crystal & symmetry & case & method & static relative permittivity \\
\hline
MgCdSSe & R3m & under biaxial strain of +1.5% in the (0001) plane, other dimensions fixed & r²SCAN & 8.2 \\